DFT results

Crystal, Symmetry, Theory, Nearest-neighbour Se–O distance [Å], Nearest-neighbour Cr–F distance [Å]
triclinic Cr1 F1 O3 Se1, P-1, r2SCAN+U, 1.65, 1.93